Formula, Symmetry, Functional, Calculated band gap [eV], experiment
Zr4ZnSi, P4/mcc, r²SCAN, 0.0, -
K3La3PtO8, R-3m, r²SCAN, 1.9, -
SrZr(PO₄)₂, P3̄m1, HSE06, 5.4, -
KTe₃O₆F, R3̄, HSE06, 4.5, -
CuMg14NiO16, P4/mmm, HSE06, 3.0, -
Fe₃CrV₄O₁₆, C2, r2SCAN+U, 2.1, -
Rb2MgIBr3, Immm, r2SCAN+rVV10, 4.0, -
NaSrCeF6, P3, r2SCAN+U, 2.0, -
LiBiCu₂O₄, P4/nmm, HSE06, 2.9, -
K₆HF₅, C2/m, HSE06, 5.8, -
Ba₆SnNb₄O₁₈, R3̄m, GW (G₀W₀@r2SCAN), 5.2, -
Ni₂(TeO₃)Cl₂, P2₁/m, HSE06, 3.7, -
Mg2TiRh4Sn, P4/mmm, HSE06, 0.0, -
CuCoTe6, R-3, HSE06, 0.0, -
SrTe₂O₆, P312, HSE06, 3.3, -
CuMnTe₄, P2/m, HSE06, 0.0, -
CaLa₂BiN, P4/mmm, r2SCAN+rVV10, 0.0, -
SrYMgIn, F-43m, r²SCAN, 0.0, -
NiIr₂Se₄, Fd3̄m, HSE06, 0.0, -
Cu₂CdGeTe₂Se₂, C2, HSE06, 0.8, -
Cu₄AuZn, P2₁/m, r²SCAN, 0.0, -
Rb₆AgF₁₂, R3̄, r²SCAN, 0.5, -
KNa2PbF8, P2/m, HSE06, 4.4, -
Ba₂GeBiAs, P2₁/m, HSE06, 0.0, -
SiO₂ (silica), P1, HSE06, 7.5, SiO2 (phase not stated): band gap = 9.0 eV (indirect)
ScB₃O₆, C2, HSE06, 6.2, -
NaNi₃O₆, C2/m, r2SCAN+U, 0.9, -
CdNbO₃F, P2₁/m, HSE06, 5.3, -
Mg30ZnCoO32, P4/mmm, HSE06, 4.7, -
C₆H₂₂Cl₇N₄Rh, C2/c, r2SCAN+rVV10, 2.2, -
Rb₃I₂Br, Immm, HSE06, 4.9, -
AgCrHfS4, Imma, HSE06, 1.6, -